| crystal | symmetry | case | method | remark | result |
|---|---|---|---|---|---|
| C | Fd-3m, #227 | Ni_C defect, charge -1, spin 3/2, about Td symmetry, nucleus: Ni with 4 C at 1.77 Å, part of the defect and with the most spin | DD-PBE0 on HSE06 geometries | transition-metal guests' couplings missed their lab check; much of the isotropic part may be the PAW potential's error; the orbital term is left out, and may be large | A_iso(⁶¹Ni) 29.6 MHz |
| Rh(C2H4)2(acac) adsorbed on Rh(111) precovered with 10.2 O per nm² | - | 1.57 nm² cell, acac: acetylacetonate | r2SCAN+rVV10//rev-vdW-DF2 | the same calculation in rev-vdW-DF2 missed its lab check on clean surfaces; the energy of spin polarization is rev-vdW-DF2's; includes a transfer of charge that depends on the cell, and is probably overstated; it may split as it lands; the slab's lower magnetic state isn't used; it binds differently on the clean surface | coverage-induced change in adsorption energy from the clean surface (positive if weaker) 1.38 eV |
| aqueous conversion of [La(NO3)(OH)(H2O)6]⁺ (distorted dodecahedral, singlet, ligand bound by 1 O) to [La(NO3)(OH)(H2O)4]⁺ (pentagonal bipyramidal, singlet, ligand bound by 2 O) | - | balanced by liquid water; ligand, in any protonation state: nitrate | r2SCAN-D4/SMD//B3LYP-D4 with no outer waters | not checked against measurements | Gibbs energy change under standard-state conditions at 25 °C -3.0 kJ mol⁻¹ |
| initially unpassivated 4H-SiC(11-20) with 22.4 nm⁻² adsorbed F | - | removal of one surface atom as SiF4(g), 1.07 nm² surface cell | RPBE//r2SCAN+rVV10 | not checked against measurements; a rebuilt layer, which a real surface needn't reach; an upper bound | minimum removal energy over the sites sampled, any ligands coming from the surface 1.18 eV |
| shorted capacitor of wurtzite Al0.67Sc0.33N (0001) on Mo(110) and under W(110) | - | 8 cation planes thick, ordered alloy with zigzag chains of the rarer cation, bcc Mo and bcc W strained to fit the film, abrupt single-domain model, polarized toward the top interface, planes counted from the interface that the polarization points away from | r2SCAN+rVV10 | not checked against measurements | average Bader charge of the cations in cation plane 1 2.18 e; average Bader charge of the cations in cation plane 2 2.23 e; average Bader charge of the cations in cation plane 3 2.23 e; average Bader charge of the cations in cation plane 4 2.22 e; average Bader charge of the cations in cation plane 5 2.22 e; average Bader charge of the cations in cation plane 6 2.22 e |
| gaseous Ga(OiPr)2 | - | name: diisopropoxogallium | binary-encounter-Bethe (BEB) theory on G0W0 levels//ωB97X-D3(BJ) | not checked against measurements | total ionization cross section at an incident electron energy of 50 eV 22.5 Å²; total ionization cross section at an incident electron energy of 70 eV 24.1 Å²; total ionization cross section at an incident electron energy of 100 eV 23.7 Å²; total ionization cross section at an incident electron energy of 200 eV 19.3 Å²; total ionization cross section at an incident electron energy of 500 eV 11.7 Å²; total ionization cross section at an incident electron energy of 1000 eV 7.25 Å² |
| amorphous In-Ga-Zn oxide (In:Ga:Zn = 1:3:2) | - | O atom (bonded to 2 In and 1 Ga; 2.37 Å from the defect) at interstitial H (charge +1; as a hydroxyl; nearest metals Ga at 2.4 Å, In at 2.6 Å, Ga at 2.7 Å, Zn at 2.9 Å and Ga at 3.2 Å) | DFT (r2SCAN) | not checked against measurements; a learned potential made the glass; without the cell's charged background, about 0.2 eV higher per unit of positive charge; with the core hole its sign may differ | initial-state ΔBE(O 1s) vs. the O mean in the defect-free film -0.47 eV; O 1s binding energy shift in the initial-state approximation, relative to the same atom without the defect -0.01 eV |
| wurtzite ZnO | P6_3mc, #186 | Pt_Zn defect, defect charge -1, 1 unpaired spin, with off-site relaxation of Pt | DFT (PBEsol) | - | d(Pt–O) for the 2 closest O neighboring Pt or its starting site 2.03 Å; longitudinal force constant between Pt and each of the 2 nearest O atoms neighboring it or its starting site 11.6 eV/Å²; distance r(Pt–O) to the 3rd nearest of the O atoms adjacent to Pt or to its site before relaxation 2.34 Å; radial force constant for the 3rd shortest Pt–O contact (counting O atoms neighbouring Pt or its unrelaxed site) 1.3 eV/Å²; Pt–O distance (4th nearest O among the neighbors of Pt and of its original site) 2.81 Å; radial force constant for the 4th shortest Pt–O contact (counting O atoms neighbouring Pt or its unrelaxed site) 0.4 eV/Å² |
| ZB GaAs | - | Fe_i defect, μ_tot(q = +2) = 4 μB, μ_tot(q = +1) = 3 μB, q = +1 in a metastable atomic configuration | hybrid DFT (HSE06) | from an extrapolated curve; such barriers missed their lab check, and real ones can be far lower | ΔEb for electron capture, q = +2 (classical, from potential energy curves along the configuration coordinate) 1.19 eV; classical hole-capture energy barrier from the crossing of the configuration-coordinate curves, initial charge +1 0.07 eV |
| aqueous oxidation of the Si-Ge bond of Si(OH)2-Ge on an edge of a ten-atom cage cut from silicon and capped with H, as on a (100) face, with Si elsewhere (a cluster model of SiGe) by peracetic acid | - | reactants plus 3 explicit H2O, etchant conc. 1 M, multistep oxidative route | ωB97M-V/SMD//B3LYP-D4 | this method missed its lab check; ωB97M-V's barriers for Ge and SiGe are far above those from measured etch rates | Gibbs energy of activation at 25 °C taken as the largest increase from the reactants or any preceding minimum 70.7 kJ mol⁻¹; per-bond log10 TST rate (rate in s⁻¹) for 1 M etchant at T = 25 °C 0.4; log10 k_Eyring (second order, per bond, k in L mol⁻¹ s⁻¹, dilute limit, 25 °C) 0.4 |
| α-cristobalite SiO2(101) with 2.4 OSiMe3 and 2.4 OH per nm² | - | C atom (in a molecule with no bond to the surface; bonded to H and 2 C; one of 5 alike) of intact adsorbed benzaldehyde, coverage 0.61 per nm² | HSE06 ΔSCF on r2SCAN+rVV10 geometries | its lab check passed, but had no case like this; one of several forms of this termination; at best metastable, as a reacted form is lower | C 1s core ionization energy (relative to the vacuum level of the surface with no adsorbate, calibrated using one experimental peak) 290.26 eV |
| clean monoclinic ZrO2(-111) slab | - | C atom (in C2H6N; bonded to 3 H and N; C-N 1.44 Å; one of 3 alike) of the adsorbed product of the step Hf(NMe2)3* → Hf(NMe2)2* + NMe2* (earlier: Hf(NMe2)4 dissociates at its bond to NMe2), coverage 0.75 × 10¹⁴ cm⁻² | r2SCAN on r2SCAN+rVV10 geometries | the product may have lower forms | Bader effective charge of carbon in the ground state 0.41 e; Bader charge on core-ionised C, counting the hole's positive charge -0.72 e; ΔN_Bader of the adsorbate (core-hole state minus ground state, overestimates charge transfer) 0.22; max–min spread in initial-state C 1s chemical shifts among like atoms 0.74 eV |